{"compound": "bare Cu(111)", "system": "C atom (bonded to 3 H and O) of intact adsorbed SiMe3(OMe), coverage 1.14 per nm²", "method": "RPBE ΔSCF on r²SCAN+rVV10 geometries", "remark": "not checked against measurements", "core-level C 1s binding-energy shift (relative to C bonded to 3 H and O in gaseous SiMe3(OMe), after adding the adsorbate-free surface's work function) [eV]": -1.28}
{"compound": "pristine InP(110)", "system": "C atom (bonded to 3 H and C) of intact adsorbed EtSH, adsorbed at a surface density of 0.68 × 10¹⁴ per cm²", "method": "PBEsol ΔSCF on r²SCAN+rVV10 geometries", "remark": "not checked against measurements", "C 1s core-electron binding energy shift (ΔCEBE) from C bonded to 3 H and C in an isolated EtSH molecule [eV]": -0.69}